Calculated properties

Calculations on the gas-phase reaction SiHClBrI⁻ → SiHClI + Br⁻ with ωB97M-V//ωB97X-D3(BJ) (remark: not checked against measurements) yield an energy of dissociation at 0 K of 1.69 eV.
With ωB97M-V//ωB97X-D3(BJ), we obtain for the gas-phase dissociation AsH(vinyl)⁻ → As(vinyl)⁻ + H (remark: not checked against measurements) an energy of dissociation at 0 K of 3.11 eV.
Calculations on the reaction GeCl2(OH)2⁺(g) → GeCl2(OH)⁺(g) + OH(g) with ωB97M-V//ωB97X-D3(BJ) (remark: not checked against measurements) yield an energy of dissociation at 0 K of 1.30 eV.
With ωB97M-V//ωB97X-D3(BJ), we obtain for the gas-phase reaction NbO(OH)3⁻ → Nb(OH)3 + O⁻ (remark: not checked against measurements; a ground state's spin is unsure) an energy of dissociation at 0 K of 6.41 eV.
With ωB97M-V//ωB97X-D3(BJ), we obtain for the NCO⁻ + SiH3 fragmentation channel of gas-phase SiH3(NCO)⁻ (remark: not checked against measurements; the ion is at best metastable) an energy of dissociation at 0 K of 1.11 eV.
Calculations on F atom loss from gas-phase POF2⁻ to give POF⁻ with ωB97M-V//ωB97X-D3(BJ) (remark: not checked against measurements) yield an energy of dissociation at 0 K of 5.78 eV.
With ωB97M-V//ωB97X-D3(BJ), we obtain for the gas-phase dissociation P(OEt)3⁺ → P(OEt)2 + OEt⁺ (rearranged) (remark: not checked against measurements) an energy of dissociation at 0 K of 2.33 eV.
Calculations on the gas-phase dissociation V(iPr)Cl3⁻ → V(iPr)Cl2 + Cl⁻ with ωB97M-V//ωB97X-D3(BJ) (remark: not checked against measurements) yield an energy of dissociation at 0 K of 3.04 eV.
Calculations on the gas-phase dissociation TaF5(OMe2)⁺ (in loosely held pieces) → TaF5⁺ + Me2O with ωB97M-V//ωB97X-D3(BJ) (remark: not checked against measurements) yield an energy of dissociation at 0 K of 3.96 eV.
With ωB97M-V//ωB97X-D3(BJ), we obtain for the gas-phase dissociation MnCl(CO)4⁺ → Mn(CO)4 + Cl⁺ (remark: not checked against measurements; far from the other functionals; a ground state's spin is unsure) an energy of dissociation at 0 K of 9.76 eV.
Calculations on the gas-phase dissociation AlMePh⁻ → AlPh + CH3⁻ with ωB97M-V//ωB97X-D3(BJ) (remark: not checked against measurements) yield an energy of dissociation at 0 K of 2.91 eV.
Calculations on the gas-phase reaction CrO2(OH)2⁻ → CrO2(OH)⁻ + OH with ωB97M-V//ωB97X-D3(BJ) (remark: not checked against measurements; unsure, as CCSD(T) disagrees; the double hybrid and the other functionals disagree) yield an energy of dissociation at 0 K of 3.39 eV.